At the BLYP level, SnCd6S3Se4 (Cm) ((001) in-plane biaxial strain of +2%) shows a calculated band-gap energy of 0.00 eV.